{"compound": "VTaO4", "space_group": "P2_1/c, #14", "method": "r²SCAN+U", "√⟨u²⟩ per Cartesian component for Ta at 298 K [Å]": 0.060, "√⟨u²⟩ per Cartesian component for V at 298 K [Å]": 0.061, "√⟨u²⟩ per Cartesian component for O at 298 K [Å]": 0.072}
{"compound": "ilmenite-type NbLiO3", "system": "mobile holes (h⁺)", "method": "r²SCAN + spin-orbit coupling", "thermoelectric power (TEP) at 900 K with doping of 1e+18 per cubic centimetre [μV K⁻¹]": 874, "thermoelectric power (TEP) at 900 K with doping of 1e+19 per cubic centimetre [μV K⁻¹]": 676, "thermoelectric power (TEP) at 900 K with doping of 1e+20 per cubic centimetre [μV K⁻¹]": 478, "thermoelectric power (TEP) at 900 K with doping of 1e+21 per cubic centimetre [μV K⁻¹]": 281}
{"compound": "Ag3SO4F", "space_group": "P-43m, #215", "method": "r2SCAN", "frequency ω of the strongest infrared-active mode [cm⁻¹]": 1053, "IR intensity of the most intense mode [km/mol]": 3360, "IR intensity summed over all modes [km/mol]": 4411, "highest polar LO phonon frequency [cm⁻¹]": 1117}
{"compound": "CuZn(OH)3Cl", "space_group": "P21/m", "method": "r²SCAN+rVV10", "mean atomic volume [A^3/atom]": 10.9}
{"compound": "SnHf3Sr4O12", "space_group": "P-1, #2", "method": "r2SCAN", "strontium phonon band centre [cm⁻¹]": 131, "hafnium phonon band centre [cm⁻¹]": 169, "tin phonon band centre [cm⁻¹]": 224, "oxygen phonon band centre [cm⁻¹]": 400}
{"compound": "Sc6Ba5O14", "space_group": "Cmc2_1, #36", "method": "r2SCAN", "longitudinal e_max [C m⁻²]": 0.29, "magnitude of d_h [pC/N]": 2.4, "highest electromechanical coupling constant K² (thickness mode) [%]": 1.0, "maximum e_31,f [C m⁻²]": 0.49}
{"compound": "Zn2SnTe4", "space_group": "P-42m", "method": "HSE06 + spin-orbit coupling", "intrinsic a-axis conductivity normalised by the relaxation time τ at 300 K [×10¹⁸ per Ω m s]": 0.015, "intrinsic a-axis conductivity normalised by the relaxation time τ at 600 K [×10¹⁸ per Ω m s]": 0.35, "intrinsic a-axis conductivity normalised by the relaxation time τ at 900 K [×10¹⁸ per Ω m s]": 1.4, "σ_cc/τ at zero doping and T = 300 K [×10¹⁸ per Ω m s]": 0.026, "σ_cc/τ at zero doping and T = 600 K [×10¹⁸ per Ω m s]": 0.40, "σ_cc/τ at zero doping and T = 900 K [×10¹⁸ per Ω m s]": 1.4}
{"compound": "ScAl3", "space_group": "R-3m", "method": "r2SCAN", "critical temperature T_c (Coulomb pseudopotential μ* = 0.10) [K]": 0.00, "critical temperature T_c (Coulomb pseudopotential μ* = 0.16) [K]": 0.00}